Computed values

Compound & Space group & System & Method & Remark & Result & measured \\
\hline
Ti4Ni4In2BiSb & I-4 & -1% biaxial strain in the (001) plane & CHGNet 0.3.0 (machine-learned potential) & without LO-TO splitting & highest optical phonon frequency at Γ 233 cm⁻¹ & - \\
In3Al4SbAs6 & Cm & - & DFT-r2SCAN & - & electron effective mass m* 0.08 m0 & - \\
Co₂LuBGe & I4mm & on the lattice of LaCo2BGe & DFT-HSE06 & - & DOS within ~0.2 eV of EF 0.345 states/eV per atom & - \\
AlCu₆Zr & P4/mmm & - & rSCAN & doubtful: it includes the strain energy of another functional's geometry & ΔHf -0.1 eV per atom & - \\
TlYGeI₆ & P312 & - & PET-OMat-S (machine-learned potential) & - & atomic volume 45 Å3/atom & - \\
GaIn₂N₃ & P3m1 & - & DFT-HSE06 & - & ΔHf -0.1 eV per atom & - \\
LaIrP & I41md & - & r2SCAN+SOC & - & calculated band-gap energy 0.0 eV & band gap 0 eV (a metal, no gap) \\
ZnCu₂SiS₂Te₂ & C2 & -1.5% biaxial strain in the (001) plane & DFT-PBEsol & - & E_strain 3.349 meV/atom; half-trace of the in-plane stress tensor (compression negative) -1.693 GPa & - \\
SnLa₂SrO₆ & R3̄ & - & DFT-r2SCAN & without LO-TO splitting & highest optical phonon frequency at Γ 625 cm⁻¹ & - \\
Zn₂NI & P6₃/mmc & at 0.5 GPa & rev-vdW-DF2 & - & atomic volume 17 Å3/atom & - \\
Sc₂CdSeTe₃ & P1 & - & vdW-DF2 & - & frequency of the lowest Γ-point optical mode (negative values denote imaginary frequencies) 39.82 cm⁻¹ & - \\
Mn₃V₆Ti₂Hf & Immm & - & AM05 & - & DOS within ~0.4 eV of EF 1.053 states/eV per atom & - \\
Ba₂SbNbO₆ & C2/m & - & r2SCAN+D3(BJ)-ATM & doubtful & electron effective mass m* 0.51 m0 & - \\
Pt2Ni2CuRu3 & Fmmm & -1% biaxial strain in the (001) plane & DFT-r2SCAN & - & frequency of the lowest Γ-point optical mode (negative values denote imaginary frequencies) 46.48 cm⁻¹ & - \\
Ga₅InAs₃Sb₃ & P3m1 & - & DFT-r2SCAN & - & ΔHf -0.3 eV per atom & - \\
PdPtFe₂ & Cmmm & - & PET-OMat-S (machine-learned potential) & - & ΔHf -0.1 eV per atom & - \\